Simulation summary

Task: estimate the r²SCAN+rVV10 result for the reaction Hf(NMe2)4 → Hf(NMe2)3* + NMe2* (dissociative adsorption) on bare rutile TiO2(110) (1.15 nm² cell) (remark: charge probably enters the slab's conduction band, so it's sensitive to the k-mesh and method; sensitive to the slab's thickness).
Answer: zero-point energy correction to the adsorption energy before reaction -0.01 eV

Q: What does r²SCAN+rVV10 give for the reaction O-H* + SiMe3(NMe2) → O-SiMe3* + HNMe2 (first ligand exchange) on non-crystalline SiO<sub>2</sub> with 4.1 surface OH per nm² (surface cell area 1.45 nm²) (remark: one patch of a glass that a learned potential made)?
A: The zero-point energy correction to the adsorption energy before reaction is 0.01 eV and the ZPE contribution to the overall reaction energy, with reactants and products both at infinite separation is 0.04 eV.

Q: What does r²SCAN+rVV10 give for the reaction SiHCl3(g) → SiHCl2* + Cl* (dissociative adsorption; SiHCl2 goes to the C atom and Cl to the Si atom) at an atom of a step's edge and a top atom bonded to it (bare C and bare Si) on otherwise H-terminated 4H-SiC(0001) with bilayer steps (surface cell area 2.62 nm²)?
A: The zero-point energy correction to the adsorption energy before reaction is 0.02 eV and the ΔZPE of reaction (separated reactants → product) is 0.07 eV.

Q: What does r²SCAN+rVV10 give for the etch step *HfCl + HCl(g) → *HfCl-Cl + H (on 1 O) (HCl splitting its H-Cl bond; once the site has reacted with 1 HCl) on clean m-HfO<sub>2</sub>(-111) (surface unit cell of 1.31 nm²)?
A: The zero-point correction to the adsorption energy before reaction is 0.03 eV.